## W3BC3 [Imm2], on the lattice of V3BC3
r2SCAN+SOC results
calculated band gap: 0.00 eV